Calculated properties

C6H5F (P43212) by r2SCAN+rVV10 => volume 9 Å³/atom